Within PBEsol on r2SCAN geometries, B_W substitutional defect in amorphous WN (mean across local environments, one per site) (remark: not checked against measurements; a learned potential made the glass; some hops differ from the host atom's; only 1 site gave a value; sites were chosen for an easy hop of the host's atom) is found to have a ΔQ relative to W self-diffusion (ΔEm − Eb, vacancy mechanism, Eb > 0 for attraction) of 0.99 eV.